Simulation summary

r2SCAN+rVV10 run on Ba2NbO2F3 (I-4m2) finished: density = 6.01 g/cm³, energy above competing phases = 292 meV/atom, cohesive energy = 5.82 eV/atom, states at Fermi level = 0.10 per eV per atom
r2SCAN+rVV10 run on rock-salt lead(II) telluride finished: density = 8.14 g/cm³, energy above competing phases = -283 meV/atom, cohesive energy = 3.29 eV/atom; vs measured: density = 8.1 g/cm³, cohesive energy = 465 kJ/mol (heats of formation)
r2SCAN run on YPd2Si (Pnma) finished: density = 7.82 g/cm³, energy above competing phases = -12 meV/atom, cohesive energy = 5.25 eV/atom, states at Fermi level = 0.36 per eV per atom
r2SCAN+rVV10 run on CsTiI3 (P63/mmc) finished: density = 4.80 g/cm³, energy above competing phases = -38 meV/atom, cohesive energy = 3.32 eV/atom
r2SCAN run on NaNiCu3As2 (R3m) finished: density = 6.33 g/cm³, energy above competing phases = 51 meV/atom, cohesive energy = 3.50 eV/atom, states at Fermi level = 0.39 per eV per atom
r2SCAN run on TlPbSe2 (P4/mmm) finished: density = 8.29 g/cm³, energy above competing phases = 35 meV/atom, cohesive energy = 2.98 eV/atom, states at Fermi level = 0.42 per eV per atom
PBEsol run on Sr2YN2 (R-3m) finished: density = 4.46 g/cm³, states at Fermi level = 0.17 per eV per atom
r2SCAN run on ZrSiS (zirconium silicon sulfide) (P4/nmm) finished: density = 4.90 g/cm³, energy above competing phases = -101 meV/atom, cohesive energy = 5.79 eV/atom, states at Fermi level = 0.12 per eV per atom; vs measured: density = 4.96 g/cm³ (tetragonal, calculated from X-ray cell)
r2SCAN+rVV10 run on ThNb2Si2C (P4/mmm) finished: density = 7.84 g/cm³, energy above competing phases = 40 meV/atom, cohesive energy = 6.91 eV/atom, states at Fermi level = 0.54 per eV per atom
PBEsol run on Zr3GeO8 (I-42m) finished: density = 6.04 g/cm³
r2SCAN run on GaMo3Te3 (P63/m) finished: density = 7.07 g/cm³, energy above competing phases = 81 meV/atom, cohesive energy = 4.01 eV/atom
r2SCAN+rVV10 run on K2PdP2 (Cmcm) finished: density = 3.19 g/cm³, energy above competing phases = -64 meV/atom, cohesive energy = 3.30 eV/atom; vs measured: density = 3.142 g/cm³ (K2PdAs2 type, X-ray)